compound, symmetry, case, theory, remark, result
MgTiN2, "R-3m, No. 166", -, PET-OMAD-S+D3(BJ) (machine-learned potential), -, mean atomic volume 9 Å^3/atom
Pt4Al3Sn5, "P-43m, No. 215", -, TPSS, doubtful, DOS near EF (about ±0.4 eV) 0.253 states/eV per atom
Y2AsN, "P4/mmm, No. 123", at a pressure of 10 GPa, LDA, -, mean atomic volume 17 Å^3/atom
NbSe2Br2, C2/m, -, HSE06+D3, -, calculated min. direct gap 1.915 eV